First-principles data

KRb3Cl4F4 (Amm2); HSE06 (remark: doubtful: it includes the strain energy of another functional's geometry); ΔE_mix vs. I4/mmm RbClF and I4/mmm KClF: 3.388 meV atom⁻¹